DFT results

HSE06-D3(BJ)//r2SCAN+rVV10 run on amorphous-phase SiO2, θ(F) = 4.1 nm⁻², surface unit cell of 1.45 nm² (remark: one edge is a state of the slab's back; one patch of a glass that a learned potential made) finished: highest occupied level of the slab (relative to vacuum) = -9.99 eV, lowest unoccupied level of the slab (relative to vacuum) = -2.28 eV
r2SCAN+rVV10 run on Si(111)(2×2) + 15.6 H/nm², adsorbed on the bare adatom–rest-atom surface, surface unit cell of 1.53 nm² (remark: a rebuilt layer, which a real surface needn't reach; this method missed its lab check on level shifts) finished: highest occupied level of the slab (relative to vacuum) = -4.99 eV, lowest unoccupied level of the slab (relative to vacuum) = -3.68 eV
HSE06//r2SCAN+rVV10 run on initially bare α-Al2O3(0001), after replacing 0.7 O per nm² by 2 Br each, 1.37 nm² cell finished: highest occupied level of the slab (relative to vacuum) = -7.39 eV, lowest unoccupied level of the slab (relative to vacuum) = -2.48 eV
r2SCAN+rVV10 run on initially bare GaAs(110), after adsorbing 5.9 Cl per nm², 1.35 nm² cell (remark: a rebuilt layer, which a real surface needn't reach; this method missed its lab check on level shifts) finished: highest occupied level of the slab (relative to vacuum) = -6.56 eV, lowest unoccupied level of the slab (relative to vacuum) = -5.29 eV
r2SCAN+rVV10 run on non-crystalline Si3N4 with 4.3 surface NH2 and 4.3 surface NH per square nanometer, inhibitor layer of CF3COOH (bound by CF3COOH + NH2* → C2O2F3* + NH3), inhibitor coverage 0.9 nm⁻² (molecules), 1.16 nm² cell (remark: one patch of a glass that a learned potential made; the slab has a lower form) finished: highest occupied level of the slab (relative to vacuum) = -5.11 eV, lowest unoccupied level of the slab (relative to vacuum) = -1.90 eV
r2SCAN+rVV10 run on hydroxylated monoclinic ZrO2(-111), with 4.5 bridging OH per nm², full inhibitor layer of ethanol (bound by EtOH + OH* → C2H5O* + H2O), 1.33 nm² cell, 4.5 molecules per nm² finished: highest occupied level of the slab (relative to vacuum) = -5.67 eV, lowest unoccupied level of the slab (relative to vacuum) = -1.65 eV
HSE06//r2SCAN+rVV10 run on hydroxylated bixbyite In2O3(111), with 3.4 bridging OH per nm², after replacing 3.4 OH per nm² by Cl, surface unit cell of 1.78 nm² finished: highest occupied level of the slab (relative to vacuum) = -8.20 eV, lowest unoccupied level of the slab (relative to vacuum) = -5.34 eV
r2SCAN+rVV10 run on initially bare Ge(100), with buckled dimers (p(2×2)), after adsorbing 1.6 HF per nm², 1.28 nm² cell (remark: this method missed its lab check on level shifts) finished: highest occupied level of the slab (relative to vacuum) = -5.56 eV, lowest unoccupied level of the slab (relative to vacuum) = -4.81 eV
HSE06//r2SCAN+rVV10 run on HF-dosed hydroxylated m-HfO2(001), 7.6 bridging OH/nm² before dosing and 3.8 HF/nm² adsorbed, surface unit cell of 1.05 nm² finished: highest occupied level of the slab (relative to vacuum) = -8.06 eV, lowest unoccupied level of the slab (relative to vacuum) = -2.20 eV
r2SCAN+rVV10 run on Si0.5Ge0.5(100)-2×1 with one Cl saturating the dangling bond of each dimer atom, etch step (*Ge)SiCl3 + *Ge-Cl → *Ge-*Ge + SiCl4(g), where the two that stay were already bonded before the step (SiCl4 leaving, with a neighbour's Cl; once the site has reacted with 2 HCl), Si site with initial Si-Cl bond lengths of 2.03, 2.03 and 2.04 Å and Si-Ge of 2.43 Å, cleavage of the 2.43 Å bond, 1.22 nm² surface cell (remark: includes the strain of a crowded layer; its k-points omit Γ, so the gap may be too wide; may include the relief of strain in an etched pit; one random arrangement of the alloy) finished: highest occupied level of the slab (after the step, with any gaseous product gone, relative to vacuum) = -5.85 eV, lowest unoccupied level of the slab (after the step, with any gaseous product gone, relative to vacuum) = -5.06 eV